Compound & Symmetry & Case & Method & Remark & Result \\
\hline
Ca2Ga3SiH2 & P4mm & - & the learned potential PET-MAD, at its own relaxed structure and not DFT's & - & volume in a learned potential, at its own relaxed structure 17.32 Å³ per atom; formation energy in a learned potential, at its own relaxed structures -0.419 eV per atom; energy above rivals in a learned potential, at its own relaxed structures 82 meV per atom \\
β-hafnium oxide phosphate & - & - & DFT-HSE06 & without LO-TO splitting & highest zone-center phonon frequency 1315 cm-1 \\
KHgAs & P63/mmc & - & r2SCAN+rVV10 & - & density 6.01 g/cm³; energy above competing phases -40 meV/atom; cohesive energy 2.02 eV/atom; states at Fermi level 0.03 per eV per atom \\
HgTl3Bi & R3m & - & r2SCAN+rVV10 & - & formation energy -0.01 eV/atom \\
MgBe2N2 & P-3m1 & - & r2SCAN, of the electrons alone, at long wavelengths & - & refractive index 2.090; birefringence 0.060 \\
CsNbN2 & I-42d & - & r2SCAN, of the electrons alone, at long wavelengths & - & refractive index 2.554; birefringence 0.002 \\
Sc2BiAs & R-3m & - & r2SCAN+rVV10 & - & formation energy -1.21 eV/atom \\
Zr3TcOs2 & P-3m1 & - & r2SCAN with the coupling to phonons & - & Sommerfeld coefficient γ in r2SCAN 4.60 mJ/(mol K²) \\
PbNiO3 & R3c & - & r2SCAN+U & - & largest atomic moment 1.67 μB; magnetisation 0.00 T; lead of parallel spins over the best other order -45 meV per magnetic atom \\
calcium zirconium oxide & R3c & temperature: 300 & DFT-r2SCAN & - & lattice thermal conductivity in its best direction at 300 K by the Boltzmann equation in r2SCAN 8.85 W/(m K); lattice thermal conductivity in its worst direction at 300 K by the Boltzmann equation in r2SCAN 8.46 W/(m K); ratio of the best direction's lattice thermal conductivity to the worst's at 300 K by the Boltzmann equation in r2SCAN 1.05; mean lattice thermal conductivity with one isotope of each element at 300 K by the Boltzmann equation in r2SCAN 8.80 W/(m K); mean width of the phonons, as a share of their frequency, at 300 K by the Boltzmann equation in r2SCAN 1.9 %; share of the lattice thermal conductivity that is tunnelling between modes at 300 K by the Boltzmann equation in r2SCAN 5 % \\
Zr2V3Os & R-3m & - & DFT-r2SCAN & - & formation energy -0.34 eV/atom \\
LiTaO2 & P63/mmc & - & DFT-r2SCAN & - & density 9.42 g/cm³; energy above competing phases 56 meV/atom; cohesive energy 6.33 eV/atom \\